Within PBEsol on r²SCAN geometries, the mean line of the regular W atoms inside the electrode in a stack of W(110)/a-HfO$_2$/W(110) (remark: one small model of the interface; the stack has a lower, rebuilt form) is found to have an atom-to-atom standard deviation σ of the W 4f chemical shift (initial state) of 0.01 eV.